Calculated properties

According to RPBE//rev-vdW-DF2, the reaction Ni(CH2CHCH2)2(g) + 3 Al(CH3)3(g) → NiAl(s) + 2 Al(CH2CHCH2)(CH3)2(g) + 5/4 C2H4(g) + 5/2 CH4(g) (remark: this method missed its lab check, putting depositions too far uphill) has a reaction energy from total electronic energies of -2.25 eV, a ΔrG at 200 °C, pi = 1 bar for every gas of -2.80 eV, a ΔrG at 300 °C, pi = 1 bar for every gas of -2.93 eV and a ΔrG at 400 °C, pi = 1 bar for every gas of -3.05 eV.
According to r²SCAN+rVV10//rev-vdW-DF2, the reaction 2 Mo(C6H6)2(g) + (CH3)3CNH2(g) → Mo2N(s) + 5/2 C6H6(g) + CH3C(CH2)CH3(g) + 3 CH2CCH2(g) (remark: this method missed its lab check, putting depositions too far uphill) has a reaction energy from total electronic energies of 2.44 eV, a ΔrG at 200 °C, pi = 1 bar for every gas of -1.11 eV, a ΔrG at 300 °C, pi = 1 bar for every gas of -1.77 eV and a ΔrG at 400 °C, pi = 1 bar for every gas of -2.43 eV.
At the RPBE//rev-vdW-DF2 level, the reaction MoCp2Cl2(g) + 2 AlH3(N(CH3)3)(g) → Mo(s) + 2 AlCl(g) + 2 N(CH3)3(g) + 5/2 CH2CHCCH(g) + 3 H2(g) (remark: this method missed its lab check, putting depositions too far uphill) shows a reaction energy from total electronic energies of 5.51 eV, a ΔrG at 200 °C, pi = 1 bar for every gas of 0.04 eV, a ΔrG at 300 °C, pi = 1 bar for every gas of -1.00 eV and a ΔrG at 400 °C, pi = 1 bar for every gas of -2.04 eV.
According to rev-vdW-DF2, the reaction 6 AlH3(N(CH3)3)(g) + PtF6(g) → Pt(s) + 6 AlF(g) + 6 N(CH3)3(g) + 9 H2(g) (remark: this method missed its lab check, putting depositions too far uphill) has a reaction energy from total electronic energies of -8.14 eV, a ΔrG at 200 °C, pi = 1 bar for every gas of -17.64 eV, a ΔrG at 300 °C, pi = 1 bar for every gas of -19.48 eV and a ΔrG at 400 °C, pi = 1 bar for every gas of -21.32 eV.
At the r²SCAN+rVV10//rev-vdW-DF2 level, 5 Ti(N(CH3)2)4(g) + 4 SiHCl3(g) → Ti5Si4(s) + 20 CH3NCH2(g) + 6 H2(g) + 12 HCl(g) (remark: this method missed its lab check, putting depositions too far uphill) shows a reaction energy from total electronic energies of 38.20 eV, a ΔrG at 200 °C, pi = 1 bar for every gas of 15.31 eV, a ΔrG at 300 °C, pi = 1 bar for every gas of 11.25 eV and a ΔrG at 400 °C, pi = 1 bar for every gas of 7.17 eV.
According to rev-vdW-DF2, the reaction 0.7234 W(s) + H2O2(g) → 0.04255 W17O47(s) + H2(g) (remark: not checked against measurements) has a reaction energy from total electronic energies of -4.78 eV, a ΔrG at 200 °C, pi = 1 bar for every gas of -4.67 eV, a ΔrG at 300 °C, pi = 1 bar for every gas of -4.61 eV and a ΔrG at 400 °C, pi = 1 bar for every gas of -4.55 eV.
At the rev-vdW-DF2 level, the reaction Co(iPr-amd)2(g) + 2 SiH4(g) → CoSi2(s) + 4 CH3CCH(g) + 2 CH3CN(g) + 10 H2(g) + N2(g) (iPr-amd: N,N'-diisopropylacetamidinate) (remark: this method missed its lab check, putting depositions too far uphill) shows a reaction energy from total electronic energies of 10.78 eV, a ΔrG at 200 °C, pi = 1 bar for every gas of -0.86 eV, a ΔrG at 300 °C, pi = 1 bar for every gas of -2.87 eV and a ΔrG at 400 °C, pi = 1 bar for every gas of -4.89 eV.
According to RPBE//rev-vdW-DF2, the reaction Co(iPr-amd)2(g) → Co(s) + HiPr-amd(g) + CH3CH(CH3)NCCH2(g) + CH3CN(g) + 1/2 C2H4(g) + H2(g) (HiPr-amd: N,N'-diisopropylacetamidine, iPr-amd: N,N'-diisopropylacetamidinate) (remark: this method missed its lab check, putting depositions too far uphill) has a reaction energy from total electronic energies of 1.29 eV, a ΔrG at 200 °C, pi = 1 bar for every gas of -1.97 eV, a ΔrG at 300 °C, pi = 1 bar for every gas of -2.56 eV and a ΔrG at 400 °C, pi = 1 bar for every gas of -3.15 eV.